[r2SCAN] double perovskite barium nickel tungstate: elastic shear modulus = 76 GPa, Young's modulus = 195 GPa
[r2SCAN+rVV10] 1T-zirconium diselenide [P-3m1]: elastic shear modulus = 24 GPa, Young's modulus = 58 GPa